Computed values

1. N7NbTi3Zr3 [Cm, monoclinic], substitutional O on the N site (O_N) (site 1 of 7), sublattice concentration 1/21: r²SCAN substitutional energy -1.7 eV
2. Mg3Pd2PtZn3 [P-62m, hexagonal], substitutional Cd on the Zn site (Cd_Zn), sublattice concentration 1/9: BEEF-vdW (remark: doubtful: it includes the strain energy of another functional's geometry) substitutional energy 0.2 eV
3. GePd4Pt2Si2 [P1, triclinic], substitutional Ni on the Pt site (Ni_Pt) (3-fold site), sublattice concentration 1/6: HSE (remark: doubtful: it includes the strain energy of another functional's geometry) substitutional energy 0.7 eV
4. InAl5As3Sb3 [P3m1], Si substituting for Sb (site 3 of 3), 1 in 9: GGA-PBEsol (remark: doubtful) substitutional energy 0.7 eV
5. BaSr2Zn [C2/m, monoclinic], substitutional In on the Zn site (In_Zn), sublattice concentration 1/8: r²SCAN substitutional energy -0.8 eV
6. MgI2 [P3m1], S substituting for I (site 3 of 6), 1 in 24: r2SCAN+D4 substitutional energy 1.7 eV
7. TaW4Mo [P21/m], Ti substituting for Ta, 1 in 4: r2SCAN+SOC (remark: doubtful: it includes the strain energy of another functional's geometry) substitutional energy 0.0 eV
8. HfTi5N5 [C2/m], W substituting for Hf, 1 in 4: GAM (remark: doubtful: it includes the strain energy of another functional's geometry) substitutional energy 3.5 eV
9. Heusler Co2FeSi, substitutional Zn on the Si site (Zn_Si), sublattice concentration 1/8: r²SCAN substitutional energy 0.7 eV
10. MgPt2SrZn [I-4m2, tetragonal], substitutional Y on the Sr site (Y_Sr), sublattice concentration 1/5: r2SCAN+SOC (remark: doubtful: it includes the strain energy of another functional's geometry) substitutional energy -0.5 eV
11. TiV5 [C2/m, monoclinic], substitutional Zr on the Ti site (Zr_Ti), sublattice concentration 1/4: MS-PBEl (remark: doubtful: it includes the strain energy of another functional's geometry) substitutional energy 0.6 eV
12. α-AuTi, substitutional W on the Au site (W_Au), sublattice concentration 1/16: r2SCAN-L (remark: doubtful: it includes the strain energy of another functional's geometry) substitutional energy 2.3 eV
13. Ag3CrSe4 [P-43m, cubic], substitutional Cd on the Ag site (Cd_Ag), sublattice concentration 1/12: GGA-PBEsol substitutional energy -0.8 eV
14. Cu3PSe4 [Pmn21], Cd substituting for Cu (site 1 of 2), 1 in 12: LDA (remark: doubtful: it includes the strain energy of another functional's geometry) substitutional energy 0.1 eV
15. Cr3Si-type PtV3, substitutional Nb on the vanadium site (Nb_V), sublattice concentration 1/24: PET-OMAD-S (machine-learned potential) substitutional energy 0.3 eV
16. AgTi12Zn3 [P4/mmm, tetragonal], substitutional Au on the Zn site (Au_Zn) (site 2 of 2), sublattice concentration 1/6: MS0 (remark: doubtful: it includes the strain energy of another functional's geometry) substitutional energy -0.9 eV
17. BaCu4As2 [R-3m], Sn substituting for As, 1 in 8: r²SCAN substitutional energy 1.0 eV
18. Ba4CuPdZn2 [P-6m2, hexagonal], substitutional Ga on the Zn site (Ga_Zn) (next to 3 Pd), sublattice concentration 1/8: GGA-PBEsol substitutional energy -0.4 eV
19. As2W [C2/m, monoclinic], substitutional Mn on the W site (Mn_W), sublattice concentration 1/12: r²SCAN substitutional energy -0.3 eV
20. AuSbSn [R3, rhombohedral], substitutional Zn on the Au site (Zn_Au) (site 1 of 3), sublattice concentration 1/12: r2SCAN-L (remark: doubtful: it includes the strain energy of another functional's geometry) substitutional energy 0.1 eV
21. AgAl12Cu3 [Fmmm, orthorhombic], substitutional Pd on the Cu site (Pd_Cu) (next to 4 Ag and 8 Al), sublattice concentration 1/6: r²SCAN substitutional energy -1.3 eV
22. CoInSc3 [P6_3/mmc, hexagonal], substitutional Ni on the Co site (Ni_Co), sublattice concentration 1/6: r2SCAN+rVV10 substitutional energy -0.4 eV
23. CsCl-type AlIr, substitutional W on the Ir site (W_Ir), sublattice concentration 1/16: GGA-PBEsol (remark: doubtful: a missing or small moment may come from starting with too little spin, or none) substitutional energy 2.4 eV
24. Ba2HfO6Ta [Fm-3m, cubic], substitutional Cs on the Ba site (Cs_Ba), sublattice concentration 1/8: GGA-PBEsol substitutional energy 1.4 eV
25. beta-HgS [F-43m], Sb substituting for S, 1 in 16: r²SCAN substitutional energy 1.5 eV
26. ZrTiTa2Si8 [C2], V substituting for Ta, 1 in 6: HSE substitutional energy 0.2 eV
27. corundum-type In2O3 [R-3c], Lu substituting for In, 1 in 12: MACE-MPA-0 (machine-learned potential) substitutional energy -5.1 eV
28. CdHg3SeTe3 [Amm2], Bi substituting for Hg (next to 1 Se and 3 Te), 1 in 12: MS1 (remark: doubtful: it includes the strain energy of another functional's geometry) substitutional energy 1.2 eV
29. Ga2NP [Cm], Cd substituting for Ga (site 1 of 6), 1 in 12: r²SCAN substitutional energy 1.4 eV
30. SeV [Cmcm, orthorhombic], substitutional Mg on the vanadium site (Mg_V), sublattice concentration 1/16: HSE substitutional energy 0.2 eV
31. Co4FeGa3 [P4/mmm, tetragonal], substitutional Cu on the Fe site (Cu_Fe), sublattice concentration 1/4: GGA-PBEsol substitutional energy 0.6 eV
32. AgO4S [P-1, triclinic], substitutional Cl on the S site (Cl_S), sublattice concentration 1/6: HSE (remark: doubtful: it includes the strain energy of another functional's geometry) substitutional energy 6.0 eV